Calculated properties

formula  symmetry  system  theory  remark  result
TiAg  Pmma  -  r2SCAN+SOC  -  N(E) within ~0.2 eV of E$_{F}$ 0.755 states/eV per atom; maximum atom-resolved spin moment 1.011 μB; maximum absolute local orbital moment 0.011 μB
tetragonal CuH$_{2}$Zr$_{2}$  I4/mmm, no. 139  -  revTPSS  doubtful: it includes the strain energy of another functional's geometry  ΔH$_{f}$ -0.39 eV/atom
rhombohedral Mg$_{3}$S$_{4}$Zn  R3m, no. 160  -  optB88-vdW  -  cell volume per atom 22.1 Å³/atom
triclinic Cd$_{2}$Mg$_{3}$S$_{6}$Zn  P1, no. 1  -  r2SCAN  without LO-TO splitting  highest Γ-point phonon frequency 360 cm⁻¹
monoclinic GeSi$_{5}$Ta$_{2}$W  C2, no. 5  -  r2SCAN  -  electron-phonon mass enhancement parameter λ 0.254; electron mean free path λ (300 K) 11.27 nm
monoclinic Fe$_{5}$Ir  C2/m, no. 12  -  r2SCAN  -  lowest zone-center optical phonon frequency (negative if imaginary) 138.2 cm⁻¹
trigonal In$_{3}$Sb$_{2}$  P-3m1, no. 164  -  r2SCAN  -  ΔH$_{f}$ -0.05 eV/atom
tetragonal BeP$_{4}$SiSnZn  I-4, no. 82  -  HSE06  -  computed lowest direct bandgap 2.021 eV
monoclinic CoMnNi$_{10}$  C2/m, no. 12  -  MACE-MPA-0 (machine-learned potential)  without LO-TO splitting  highest Γ-point phonon frequency 277 cm⁻¹
kesterite Ag$_{2}$S$_{4}$SiZn  -  -  PET-OMat-S (machine-learned potential)  -  lowest zone-center optical phonon frequency (negative if imaginary) 34.30 cm⁻¹
monoclinic GeO$_{4}$Si  P2/c, no. 13  -  PET-OMAD-S (machine-learned potential)  -  cell volume per atom 8.4 Å³/atom
Cu3TaSe3Te  R3m  -  DD-RSH-CAM  -  computed E$_{g}$ 2.51 eV
tetragonal GaPdV$_{2}$  P4/mmm, no. 123  -  MS-PBEl  -  ΔH$_{f}$ -0.36 eV/atom
Zr2NbTiSi4  Pm  -  r2SCAN  -  cell volume per atom 16.4 Å³/atom
WCoGe  P63mc  -  HSE06  without LO-TO splitting  highest Γ-point phonon frequency 280 cm⁻¹
rhombohedral Hg$_{4}$SSe$_{4}$Zn  R3m, no. 160  -  PBEsol+U  -  computed E$_{g}$ 0.00 eV
orthorhombic Ag$_{2}$AsBiSc$_{4}$Se$_{4}$  C222, no. 21  -  r2SCAN  -  cell volume per atom 29.1 Å³/atom
As4Se3SCl4  Cm  -  optB88-vdW  -  hole effective mass (harmonic mean over directions) 1.552 m_0
hexagonal AuBa$_{2}$Cu  P6$_{3}$/mmc, no. 194  +1.5% uniaxial strain along [1-100]  r2SCAN  -  N(E) within ~0.2 eV of E$_{F}$ 0.649 states/eV per atom; E$_{strain}$ 0.946 meV per atom; uniaxial stress (tension positive) 0.533 GPa
monoclinic AgAuCa$_{2}$O$_{4}$  C2/m, no. 12  -  PBEsol  -  lowest zone-center optical phonon frequency (negative if imaginary) 80.27 cm⁻¹
orthorhombic aluminum vanadate  Cmcm, no. 63  -  PBEsol  -  static dielectric constant ε$_{0}$ 9.5
delta-GaSe  P63mc  -2% uniaxial strain along [1-100]  r2SCAN+D3(BJ)  -  lowest zone-center optical phonon frequency (negative if imaginary) 12.14 cm⁻¹
monoclinic CoRhTa  C2/m, no. 12  -1.5% biaxial strain in the (001) plane  PET-OMat-S (machine-learned potential)  -  lowest zone-center optical phonon frequency (negative if imaginary) 106.5 cm⁻¹
SrAl2PtPb  Fmm2  -  HISS  -  computed E$_{g}$ 0.00 eV